pristine monoclinic HfO2(001), surface Hf atom (bonded to 6 O; 0.9 Å below the adsorbate-free surface's top heavy atom) beside reacted iPrOH (split into C3H7O (on Hf) and H (on O)), surface coverage 0.95 nm⁻² by HSE06 ΔSCF on r2SCAN+rVV10 geometries (remark: its lab check passed, but had no case like this; the surface is metastable, as it has a lower form; its calibration, in a metal, may not carry over; other products may be lower; less sure for a transition metal in a compound) => Hf 4f7/2 core-level binding energy (CLBE, from the surface's pre-adsorption vacuum level, aligned to one measured peak) 22.20 eV